{"formula": "N2Zr5", "sg": "P-1", "case": "neutral point defect O_i, N-rich environment, 28 atoms per supercell", "xc": "LDA", "remark": "doubtful: it includes the strain energy of another functional's geometry", "formation energy [eV]": -5.9}
{"formula": "F6Pb2Sr", "sg": "Immm", "case": "neutral point defect V_F (10-fold site), 36-atom supercell, referenced to the pure elements", "xc": "HSE06", "formation energy [eV]": 5.6}
{"formula": "CdPbRb2", "sg": "Cmcm", "case": "neutral point defect Rb_i, 32-atom supercell, referenced to the pure elements", "xc": "vdW-DF3-opt1", "remark": "doubtful: it includes the strain energy of another functional's geometry", "formation energy [eV]": 0.6}
{"formula": "CuGaMg3Y3Zn", "sg": "P3", "case": "neutral point defect Ga_Y, 27-atom supercell, referenced to the pure elements", "xc": "r²SCAN+D3(BJ)", "formation energy [eV]": 1.7}
{"formula": "copper indium telluride", "sg": "R3m", "case": "neutral point defect V_Te (next to 3 Cu and 1 In), 28-atom supercell, referenced to the pure elements", "xc": "LDA", "remark": "doubtful: it includes the strain energy of another functional's geometry", "formation energy [eV]": 1.6}
{"formula": "SrTiPt2Al", "sg": "I-4m2", "case": "neutral Sr vacancy, 25-atom cell, from the pure elements", "xc": "PBEsol", "formation energy [eV]": 3.4}
{"formula": "AuAlS2", "sg": "P42/m", "case": "neutral S vacancy, 32-atom cell, from the pure elements", "xc": "HSE06", "remark": "doubtful: it includes the strain energy of another functional's geometry", "formation energy [eV]": 2.1}
{"formula": "Ca3Pd2", "sg": "R-3", "case": "neutral B interstitial, 30-atom cell, Pd-rich", "xc": "HSE06", "remark": "doubtful: it includes the strain energy of another functional's geometry", "formation energy [eV]": 1.6}
{"formula": "ZrMnPt2", "sg": "P4/mmm", "case": "neutral Zr vacancy, 32-atom cell, from the pure elements", "xc": "SevenNet-0 (machine-learned potential)", "formation energy [eV]": 2.9}
{"formula": "ordered Hf0.6Zr0.2Ti0.2N", "sg": "R3m", "case": "neutral point defect V_Zr, 40-atom supercell, referenced to the pure elements", "xc": "r²SCAN+SOC", "remark": "doubtful: it includes the strain energy of another functional's geometry", "formation energy [eV]": 2.0}
{"formula": "Al5As8BGa2", "sg": "Fmm2", "case": "neutral point defect V_As (site 2 of 4), 32-atom supercell, referenced to the pure elements", "xc": "PBEsol", "formation energy [eV]": 3.8}
{"formula": "As5Ca8S", "sg": "I-4", "case": "neutral point defect V_As (site 2 of 2), 28-atom supercell, referenced to the pure elements", "xc": "r²SCAN+rVV10", "remark": "doubtful: it includes the strain energy of another functional's geometry", "formation energy [eV]": 1.9}
{"formula": "AuGa3Sc4", "sg": "P4/mmm", "case": "neutral point defect Au_Ga (site 1 of 2), 32-atom supercell, referenced to the pure elements", "xc": "PET-OMAD-S (machine-learned potential)", "formation energy [eV]": -0.3}
{"formula": "Pb3S5Zn2", "sg": "Cm", "case": "neutral point defect S_Pb (site 3 of 3), 30-atom supercell, referenced to the pure elements", "xc": "HSE06", "remark": "doubtful: it includes the strain energy of another functional's geometry", "formation energy [eV]": 2.2}
{"formula": "Mg3O7Zn4", "sg": "C2/m", "case": "neutral point defect Mg_Zn (site 1 of 2), 42-atom supercell, referenced to the pure elements", "xc": "LDA", "remark": "doubtful: it includes the strain energy of another functional's geometry", "formation energy [eV]": -2.7}
{"formula": "ordered Sn0.125Ge0.875Se", "sg": "Pm", "case": "neutral point defect V_Ge (site 1 of 7), 32-atom supercell, referenced to the pure elements", "xc": "LDA", "remark": "doubtful: the cells may differ in a second way, such as a distortion that only some of them made, so their differences needn't come from the stated change", "formation energy [eV]": 1.1}
{"formula": "LaYPd5Ga2", "sg": "P4/mmm", "case": "neutral La-on-Y antisite, 36-atom cell, from the pure elements", "xc": "r²SCAN+rVV10+SOC", "remark": "doubtful: it includes the strain energy of another functional's geometry", "formation energy [eV]": -0.1}
{"formula": "ordered Ge0.1875Si0.8125", "sg": "Pmm2", "case": "neutral point defect Li_i, Ge-rich environment, 32 atoms per supercell", "xc": "r2SCAN", "remark": "doubtful: it includes the strain energy of another functional's geometry", "formation energy [eV]": 0.3}
{"formula": "ordered GaTe0.375Se0.125S0.5", "sg": "P1", "case": "neutral point defect S_Te (site 3 of 3), 32-atom supercell, referenced to the pure elements", "xc": "rVV10", "formation energy [eV]": -0.8}
{"formula": "YGa6AlN8", "sg": "P-42m", "case": "neutral Al interstitial, 32-atom cell, from the pure elements", "xc": "optPBE-vdW", "remark": "doubtful: it includes the strain energy of another functional's geometry", "formation energy [eV]": 4.5}
{"formula": "ordered BaIn0.5Ga1.5Ge2", "sg": "P-4m2", "case": "neutral point defect In_Ge (site 3 of 3), 30-atom supercell, referenced to the pure elements", "xc": "r2SCAN", "formation energy [eV]": -0.2}
{"formula": "CSi5", "sg": "P-3m1", "case": "neutral point defect V_C, Si-rich environment, 36 atoms per supercell", "xc": "PBEsol", "formation energy [eV]": 0.8}
{"formula": "In2LaPd9", "sg": "P4/mmm", "case": "neutral point defect V_Pd (site 2 of 4), 24-atom supercell, referenced to the pure elements", "xc": "r2SCAN", "formation energy [eV]": 1.2}
{"formula": "GeSc2Te", "sg": "R-3m", "case": "neutral point defect O_i, 28-atom supercell, referenced to the pure elements", "xc": "r2SCAN", "formation energy [eV]": -2.9}
{"formula": "N5TaW4", "sg": "P-6m2", "case": "neutral point defect V_N (site 3 of 3), 40-atom supercell, referenced to the pure elements", "xc": "r²SCAN+SOC", "remark": "doubtful: it includes the strain energy of another functional's geometry", "formation energy [eV]": -0.4}
{"formula": "Cu2LaO2Te2Y", "sg": "P4mm", "case": "neutral point defect V_O, 32-atom supercell, referenced to the pure elements", "xc": "vdW-DF-cx", "remark": "doubtful: it includes the strain energy of another functional's geometry", "formation energy [eV]": 6.5}
{"formula": "ordered Mg0.1Cd0.1Zn0.8Te", "sg": "P1", "case": "neutral point defect Zn_Te (site 8 of 10), 40-atom supercell, referenced to the pure elements", "xc": "MACE-MPA-0+D3(BJ) (machine-learned potential)", "formation energy [eV]": 2.9}
{"formula": "AgIn2", "sg": "Fm-3m", "case": "neutral point defect V_Ag, Ag-rich environment, 24 atoms per supercell", "xc": "r²SCAN+rVV10", "formation energy [eV]": 0.5}
{"formula": "Au2Cu3Pt", "sg": "C2/m", "case": "neutral point defect V_Cu (next to 6 Au, 4 Cu and 2 Pt), 36-atom supercell, referenced to the pure elements", "xc": "rev-vdW-DF2", "remark": "doubtful: it includes the strain energy of another functional's geometry", "formation energy [eV]": 0.8}
{"formula": "Ca3Cu7Ga2", "sg": "C2/m", "case": "neutral point defect V_Ca (20-fold site), 36-atom supercell, referenced to the pure elements", "xc": "PBEsol", "formation energy [eV]": 1.7}
{"formula": "BiIrO8Sc2", "sg": "Cmmm", "case": "neutral point defect Bi_Sc, 24-atom supercell, referenced to the pure elements", "xc": "SevenNet-0 (machine-learned potential)", "remark": "not the ground state", "formation energy [eV]": 6.2}
{"formula": "In2ScZn", "sg": "Cmcm", "case": "neutral point defect V_Zn, 32-atom supercell, referenced to the pure elements", "xc": "PBEsol", "formation energy [eV]": 0.8}